DFT results

amorphous In-Ga-Zn oxide (In:Ga:Zn = 5:1:3), O atom (bonded to 3 In; 3.54 Å from the defect) at interstitial H (charge -1; as a hydroxyl; nearest metals Zn at 2.6 Å, In at 2.6 Å, Ga at 2.6 Å, Zn at 2.6 Å and Ga at 2.7 Å)
functional: r²SCAN
remark: not checked against measurements; a learned potential made the glass; it may ionize in a larger cell; metals trap two of the electrons, and in HSE06 such forms are almost never as stable as charge +1; includes a lasting rearrangement of the glass; without the cell's charged background, about 0.2 eV higher per unit of positive charge; with the core hole its sign may differ
initial-state O 1s binding-energy shift (relative to its element's mean in the defect-free film): -0.56 eV
initial-state O 1s binding-energy shift (relative to the same atom without the defect): -0.16 eV

amorphous In-Ga-O with In:Ga = 2:1, O atom (bonded to 4 In; 2.44 Å from the defect) at an O vacancy (charge +2; the missing O was bonded to 3 In and 1 Ga; nearest metals Ga at 1.8 Å, In at 2.1 Å, In at 2.1 Å, In at 2.6 Å and Ga at 3.8 Å)
functional: r²SCAN
remark: not checked against measurements; a learned potential made the glass; includes a lasting rearrangement of the glass; without the cell's charged background, about 0.2 eV higher per unit of positive charge; with the core hole its sign may differ
initial-state O 1s binding-energy shift (relative to its element's mean in the defect-free film): 0.13 eV
initial-state O 1s binding-energy shift (relative to the same atom without the defect): 0.01 eV

amorphous In-Ga-Zn oxide (In:Ga:Zn = 3:2:1), O atom (bonded to 3 In and 1 Ga; 3.33 Å from the defect) at interstitial H (charge -1; as a hydroxyl; nearest metals Ga at 2.4 Å, In at 2.8 Å, Zn at 2.9 Å, Zn at 3.0 Å and Ga at 3.6 Å)
functional: r²SCAN
remark: not checked against measurements; a learned potential made the glass; it may ionize in a larger cell; metals trap two of the electrons, and in HSE06 such forms are almost never as stable as charge +1; includes a lasting rearrangement of the glass; without the cell's charged background, about 0.2 eV higher per unit of positive charge; with the core hole its sign may differ
initial-state O 1s binding-energy shift (relative to its element's mean in the defect-free film): -0.06 eV
initial-state O 1s binding-energy shift (relative to the same atom without the defect): 0.07 eV

amorphous In-Ga-O with In:Ga = 3:1, O atom (bonded to 1 In and 2 Ga; 2.56 Å from the defect) at an O vacancy (charge 0; the missing O was bonded to 2 In and 2 Ga; nearest metals Ga at 1.7 Å, In at 2.3 Å, Ga at 2.4 Å, In at 2.5 Å and Ga at 3.5 Å)
functional: r²SCAN
remark: not checked against measurements; a learned potential made the glass; the structure isn't a minimum in HSE06; it may ionize in a larger cell; with the core hole its sign may differ
initial-state O 1s binding-energy shift (relative to its element's mean in the defect-free film): 0.51 eV
initial-state O 1s binding-energy shift (relative to the same atom without the defect): 0.36 eV

amorphous In-Ga-O with In:Ga = 1:1, O atom (neighbours Ga at 1.88 Å (which has 4 O), Ga at 1.98 Å (5 O), In at 2.20 Å (5 O), In at 2.61 Å (5 O); 2.25 Å from the defect) at an O vacancy (charge 0; the missing O was bonded to 3 In and 1 Ga; nearest metals In at 1.7 Å, In at 2.0 Å, In at 2.4 Å, Ga at 2.4 Å and Ga at 3.4 Å)
functional: r²SCAN
remark: not checked against measurements; a learned potential made the glass; with the core hole its sign may differ
initial-state O 1s binding-energy shift (relative to its element's mean in the defect-free film): 0.28 eV
initial-state O 1s binding-energy shift (relative to the same atom without the defect): 0.93 eV

amorphous In-Zn-O with In:Zn = 2:1, O atom (neighbours In at 2.07 Å (which has 6 O), In at 2.17 Å (6 O), In at 2.18 Å (5 O), In at 2.30 Å (5 O); 3.93 Å from the defect) at an O vacancy holding one H (charge -1; as H on metal; the missing O was bonded to 4 In; nearest metals In at 2.0 Å, In at 2.2 Å, In at 2.3 Å, In at 2.6 Å and Zn at 3.5 Å)
functional: r²SCAN
remark: not checked against measurements; a learned potential made the glass; it may ionize in a larger cell; metals trap two of the electrons, and in HSE06 such forms are almost never as stable as charge +1; without the cell's charged background, about 0.2 eV higher per unit of positive charge; with the core hole its sign may differ
initial-state O 1s binding-energy shift (relative to its element's mean in the defect-free film): -0.12 eV
initial-state O 1s binding-energy shift (relative to the same atom without the defect): -0.54 eV

amorphous InGaZnO4 of low density (4.75 g/cm³), O atom (bonded to 2 In and 1 Ga; 3.37 Å from the defect) at an O vacancy with one H 3.0 Å away (charge -1; as H on metal; the missing O was bonded to 2 In and 1 Zn; the metals nearest to the vacant site are In at 1.4 Å, In at 2.4 Å, Zn at 2.6 Å, Ga at 3.1 Å and In at 3.7 Å)
functional: r²SCAN
remark: not checked against measurements; a learned potential made the glass; metals trap two of the electrons, and in HSE06 such forms are almost never as stable as charge +1; without the cell's charged background, about 0.2 eV higher per unit of positive charge; with the core hole its sign may differ
initial-state O 1s binding-energy shift (relative to its element's mean in the defect-free film): 0.03 eV
initial-state O 1s binding-energy shift (relative to the same atom without the defect): -0.48 eV

amorphous mixed oxide of indium, gallium and zinc in the atomic proportions 1:3:2, O atom (bonded to 1 In and 2 Ga; 3.64 Å from the defect) at interstitial H (charge +1; as a hydroxyl; nearest metals Ga at 2.3 Å, Ga at 2.4 Å, Zn at 2.5 Å, Zn at 2.9 Å and Ga at 3.1 Å)
functional: r²SCAN
remark: not checked against measurements; a learned potential made the glass; includes a lasting rearrangement of the glass; without the cell's charged background, about 0.2 eV higher per unit of positive charge; with the core hole its sign may differ
initial-state O 1s binding-energy shift (relative to its element's mean in the defect-free film): 0.04 eV
initial-state O 1s binding-energy shift (relative to the same atom without the defect): 0.04 eV

amorphous mixed oxide of indium, gallium and zinc in the atomic proportions 5:1:6, O atom (bonded to 1 In and 3 Zn; 3.01 Å from the defect) at an O vacancy holding one H (charge -1; as H on metal; the missing O was bonded to 2 In and 1 Ga; nearest metals Ga at 1.6 Å, In at 1.7 Å, In at 2.4 Å, Zn at 3.3 Å and Zn at 3.7 Å)
functional: r²SCAN
remark: not checked against measurements; a learned potential made the glass; it may ionize in a larger cell; metals trap two of the electrons, and in HSE06 such forms are almost never as stable as charge +1; without the cell's charged background, about 0.2 eV higher per unit of positive charge; with the core hole its sign may differ
initial-state O 1s binding-energy shift (relative to its element's mean in the defect-free film): -0.38 eV
initial-state O 1s binding-energy shift (relative to the same atom without the defect): -0.27 eV

amorphous mixed oxide of indium, gallium and zinc in the atomic proportions 1:3:6, O atom (bonded to 1 Ga and 2 Zn; 3.71 Å from the defect) at interstitial H (charge -1; as a hydroxyl; nearest metals Zn at 2.3 Å, Zn at 2.5 Å, Ga at 2.6 Å, Ga at 2.6 Å and Zn at 2.7 Å)
functional: r²SCAN
remark: not checked against measurements; a learned potential made the glass; it may ionize in a larger cell; metals trap two of the electrons, and in HSE06 such forms are almost never as stable as charge +1; without the cell's charged background, about 0.2 eV higher per unit of positive charge; with the core hole its sign may differ
initial-state O 1s binding-energy shift (relative to its element's mean in the defect-free film): -0.46 eV
initial-state O 1s binding-energy shift (relative to the same atom without the defect): 0.07 eV

amorphous In-Zn-O with In:Zn = 1:2, O vacancy holding two H (charge +2)
functional: r²SCAN
remark: not checked against measurements; a learned potential made the glass; without the cell's charged background, about 0.2 eV higher per unit of positive charge; with the core hole its sign may differ
initial-state O 1s binding-energy shift (averaged over the O other than a hydroxyl's within 4 Å of the defect, relative to the same atoms without it, mean over 7 sites): 0.14 eV
initial-state O 1s binding-energy shift (averaged over the O other than a hydroxyl's within 4 Å of the defect, relative to the same atoms without it, lowest of 7 sites): 0.09 eV
initial-state O 1s binding-energy shift (averaged over the O other than a hydroxyl's within 4 Å of the defect, relative to the same atoms without it, highest of 7 sites): 0.18 eV

amorphous Ga-Zn oxide (Ga:Zn = 5:1), O atom (bonded to 3 Ga; 2.64 Å from the defect) at an O vacancy (charge +2; the missing O was bonded to 3 Ga; nearest metals Ga at 2.1 Å, Ga at 2.6 Å, Ga at 2.7 Å, Ga at 2.9 Å and Ga at 3.8 Å)
functional: r²SCAN
remark: not checked against measurements; a learned potential made the glass; includes a lasting rearrangement of the glass; without the cell's charged background, about 0.2 eV higher per unit of positive charge; with the core hole its sign may differ
initial-state O 1s binding-energy shift (relative to its element's mean in the defect-free film): 0.82 eV
initial-state O 1s binding-energy shift (relative to the same atom without the defect): 0.27 eV

amorphous In-Ga-O with In:Ga = 1:5, O atom (bonded to 1 In and 2 Ga; 3.83 Å from the defect) at interstitial H (charge -1; as a hydroxyl; nearest metals Ga at 2.2 Å, Ga at 2.3 Å, Ga at 2.3 Å, Ga at 2.6 Å and Ga at 2.7 Å)
functional: r²SCAN
remark: not checked against measurements; a learned potential made the glass; metals trap two of the electrons, and in HSE06 such forms are almost never as stable as charge +1; includes a lasting rearrangement of the glass; without the cell's charged background, about 0.2 eV higher per unit of positive charge; with the core hole its sign may differ
initial-state O 1s binding-energy shift (relative to its element's mean in the defect-free film): -0.14 eV
initial-state O 1s binding-energy shift (relative to the same atom without the defect): -0.04 eV

amorphous In-Zn-O with In:Zn = 1:3, O atom (bonded to 2 In and 2 Zn; to 1 In and 2 Zn without the defect; 3.35 Å from the defect) at interstitial H (charge +1; as a hydroxyl; nearest metals Zn at 2.4 Å, Zn at 2.5 Å, In at 2.6 Å, In at 2.9 Å and Zn at 2.9 Å)
functional: r²SCAN
remark: not checked against measurements; a learned potential made the glass; includes a lasting rearrangement of the glass; without the cell's charged background, about 0.2 eV higher per unit of positive charge; with the core hole its sign may differ
initial-state O 1s binding-energy shift (relative to its element's mean in the defect-free film): 0.21 eV
initial-state O 1s binding-energy shift (relative to the same atom without the defect): 0.36 eV

amorphous In-Ga-O with In:Ga = 1:2, O atom (bonded to 1 In and 2 Ga; 2.84 Å from the defect) at an O vacancy holding two H (charge 0; as two H on metals; the missing O was bonded to 2 Ga; nearest metals Ga at 1.7 Å, Ga at 1.9 Å, Ga at 2.6 Å, In at 3.4 Å and In at 3.5 Å)
functional: r²SCAN
remark: not checked against measurements; a learned potential made the glass; includes a lasting rearrangement of the glass; with the core hole its sign may differ
initial-state O 1s binding-energy shift (relative to its element's mean in the defect-free film): 0.51 eV
initial-state O 1s binding-energy shift (relative to the same atom without the defect): 0.04 eV

amorphous Ga-Zn-O with Ga:Zn = 1:2, O atom (bonded to 2 Ga and 1 Zn; 3.23 Å from the defect) at an O vacancy holding two H (charge 0; as two H on metals; the missing O was bonded to 1 Ga and 3 Zn; nearest metals Ga at 1.8 Å, Zn at 2.1 Å, Zn at 2.2 Å, Zn at 3.1 Å and Zn at 3.2 Å)
functional: r²SCAN
remark: not checked against measurements; a learned potential made the glass; includes a lasting rearrangement of the glass; with the core hole its sign may differ
initial-state O 1s binding-energy shift (relative to its element's mean in the defect-free film): 0.13 eV
initial-state O 1s binding-energy shift (relative to the same atom without the defect): 0.17 eV